Simulation summary

We ran PBEsol on a Mo-on-Al substitution (MoAl) (6-fold site) in brownmillerite Ca₂Al₂O₅ (1 out of 8) and found that its net spin magnetization integrated over the cell is 3 μB. We ran rev-vdW-DF2 on In5GaSe3S3 (Cm) (remark: doubtful: it includes the strain energy of another functional's geometry) and found that its ΔEf is -0.56 eV per atom. We ran r2SCAN+rVV10 on the (112̄0) rhombohedral Ti₃NbC₂N₂ surface (R3m, No. 160) (t_film = 6.1 Å) and found that its D(E) averaged from about 0.2 eV below to about 0.2 eV above EF is 0.464 states/eV per atom. We ran rVV10 on an ultrathin sheet of triclinic Nb₂AgF₁₂ (P1̄, No. 2) (2-layer) and found that its cleavage energy Ecl is 0.25 J m-2. When a P-on-O substitution (PO) (site 3 of 3) in triclinic Te₂O₃F₂ (P1̄, No. 2) (1 out of 12) is calculated with r2SCAN+D4, the net spin magnetization integrated over the cell is 1 μB and the largest on-site spin moment is 0.555 μB. We ran r2SCAN on tetragonal Yb₄H₄BrCl₃ (I4mm, No. 107) and found that its bulk modulus is 29 GPa. When a neutral N vacancy (6-fold site) in Ca3MnN3 (Cmcm) (56-atom cell) is calculated with r2SCAN (remark: doubtful), the net spin magnetization integrated over the cell is 0.334 μB and the largest on-site spin moment is 2.556 μB. When a Sn-on-Bi substitution (SnBi) in cubic MgCu₄Bi (F4̄3m, No. 216) (Sn doping level: 12.5%) is calculated with BEEF-vdW, the D(E) averaged from about 0.4 eV below to about 0.4 eV above EF is 0.313 states/eV per atom. When Al substituting for Zn (next to 4 Ir and 4 Zn) in TaIrZn2 (F-43m) (1 in 16) is calculated with HSE06, the calculated largest gap near EF is 0.354 eV and the calculated gap between the highest occupied and lowest unoccupied levels is 0.000 eV. When Ru3Pt5Al8 (Pm-3m) is calculated with r2SCAN (remark: doubtful: two programs disagree under PBEsol), the optical constant n at 589 nm is 2.571 and the optical constant n at 193 nm is 2.457. We ran r2SCAN+rVV10 on orthorhombic PbSnTe₂ (Amm2, No. 38) and found that its CBM effective mass is 0.19 mₑ. We ran PBEsol on tetragonal GeS₂ (I4̄2d, No. 122) and found that its bulk modulus is 21 GPa. In experiments on GeS2 (amorphous), the bulk modulus is 13.5 GPa. When neutral H at an interstitial site (Hᵢ) in monoclinic Al₄NAs₃ (C2, No. 5) (48-atom host supercell, chemical potentials taken from the elemental phases) is calculated with HSE06 (remark: doubtful: it includes the strain energy of another functional's geometry), the formation energy is -0.24 eV. When tetragonal MoRh (P4/mmm, No. 123) is calculated with MS0 (remark: doubtful: it includes the strain energy of another functional's geometry), the ΔEf is -0.22 eV per atom. When the (100) orthorhombic Ba₂CdAsBi surface (Cmc2₁, No. 36) (t_film = 4.7 Å) is calculated with r2SCAN, the calculated smallest direct gap is 1.068 eV. We ran TM on the (100) tetragonal Cs₃TaO₄ surface (I4̄2m, No. 121) (t_film = 15.3 Å) and found that its E_vac − E_VBM is 4.47 eV.